Computed values

formula	space group	case	theory	remark	directionally averaged hole effective mass (harmonic mean) [mₑ]
tetragonal Sr2HfZrO6	P4/m, no. 83	on the lattice of Sr2HfTiO6	PBE+U	-	1.211
SnCSi2O8	C2	+3% biaxial strain in the (010) plane	PBE	doubtful	3.863